DFT results

With AMSET without the carriers' screening of phonons (r2SCAN's bands fitted to HSE06's, with spin-orbit coupling), we obtain for rhombohedral LiGe₃SbTe₅ (R3m) a μn at 600 K from AMSET of 59 cm²/Vs, an AMSET power factor at 600 K and optimal electron doping of 7.2 μW/(cm K²), an n-type Seebeck coefficient S (10¹⁹ cm⁻³, 600 K, AMSET) of -231 μV/K, a peak n-type ZT at 600 K with an assumed lattice thermal conductivity of 0.26, an electron drift mobility along the second-best axis at T = 600 K from AMSET of 86 cm²/Vs and an electron POP scattering rate at 600 K (undoped crystal) of 54.7 per ps.
With r2SCAN+rVV10, we obtain for trigonal ScNi₂In₂ (P3̄m1) a mass per unit volume of 7.51 g/cm³, an E_hull (compound itself excluded from the hull) of 20 meV atom⁻¹, an atomization energy per atom of 4.27 eV atom⁻¹ and a density of states at the Fermi level of 0.33 per eV per atom.
With r²SCAN, we obtain for tetragonal Nb₃Ru₅B₂ (P4/mbm) a net magnetic moment μ of 0.00 μB/atom.
With r²SCAN, we obtain for tetragonal TaBO₄ (I4₁/amd) a largest eigenvalue of κ_lat (r2SCAN, phonon BTE, T = 300 K) of 51.99 W/(m K) and a r2SCAN gain in phonon thermal conductivity at room temperature with all elements monoisotopic of 0.35 %.
Calculations on monoclinic Zr₅TaC₆ (C2/m) with r²SCAN yield a mass per unit volume of 7.74 g/cm³, an E_hull (compound itself excluded from the hull) of -6 meV atom⁻¹, an atomization energy per atom of 7.82 eV atom⁻¹ and a density of states at the Fermi level of 0.17 per eV per atom.
With HSE, we obtain for wadeite-type Rb₂TiSi₃O₉ a theoretical Eg^dir of 5.10 eV and a theoretical band-gap energy (incl. SOC) of 5.10 eV.
Calculations on tetragonal GaAlP₂ (P4̄m2) with Boltzmann equation in r2SCAN yield a coherence fraction κC/(κP + κC) at room temperature from r2SCAN BTE calculations of 0.10 %, a highest-to-lowest directional ratio of lattice thermal conductivity κl at room temperature obtained by solving the BTE with r2SCAN force constants of 1.32, a κ_lat along the lowest-conductivity axis (T = 300 K, BTE, r²SCAN) of 43.25 W/(m K), a mean fractional phonon linewidth at room temperature from r²SCAN Boltzmann transport calculations of 0.44 %, a BTE-calculated mean phonon thermal conductivity κph at room temperature using the r²SCAN functional of 52.55 W/(m K) and an average lattice thermal conductivity at room temperature for a grain size of 20 nm (r2SCAN) of 7.5 W/(m K).
With r2SCAN+rVV10, we obtain for Mg2RuGe (Fm-3m) an E_form of 0.10 eV atom⁻¹.
With Meep, on r2SCAN, we obtain for 3R-CaGe2 (R-3m) a polarization extinction ratio (PER) of the wire grid at 365 nm of 34.1 dB and a WGP transmission T (λ = 365 nm) of 66 %.
Calculations on Zr2Co2Zn (Immm) with G0W0 from r2SCAN yield a hot-electron lifetime at 2 eV (G0W0) of 4.7 fs, an electron λ_inel (2 eV, G₀W₀) of 1.5 nm, an electron λ_inel (5 eV, G₀W₀) of 0.5 nm, a hot-hole lifetime at 2 eV (G0W0) of 5.5 fs and a G0W0 hole inelastic mean free path at 2 eV of 0.7 nm.
Calculations on orthorhombic Li₂Sm₂Si₃ (Cmcm) with r²SCAN yield a shear modulus μ of 57 GPa and a Young modulus of 136 GPa.
Calculations on tetragonal CeMn₄Al₈ (I4/mmm) with r²SCAN yield a B0 of 87 GPa.
With r2SCAN, for the best-conducting or the mean polarisation, we obtain for β-Nb2N (P-31m) (remark: above a zero of ε1 at 0.79 eV that is too damped to count) a lowest plasmon energy ħω_p (highest-conductivity or averaged polarization) of 14.42 eV.
With GGA-PBEsol, we obtain for Ni (Fm-3m) a theoretical band gap Eg of 0.00 eV. Experimentally, it has a band gap of 0 eV (a metal, no gap).
With G0W0 with spin-orbit coupling, we obtain for monoclinic Sr₂Ti₃O₈ (C2/m) a theoretical band gap Eg of 4.95 eV.
Calculations on MnFe3Al4 (I4/mmm) with r²SCAN yield a B0 of 118 GPa.